{"compound": "tetragonal TaPd9Zn2", "space_group": "P4/mmm", "system": "neutral V_Pd (site 4 of 4), 48-atom cell, from the pure elements", "method": "HSE", "remark": "doubtful: it includes the strain energy of another functional's geometry", "formation energy [eV]": 1.9}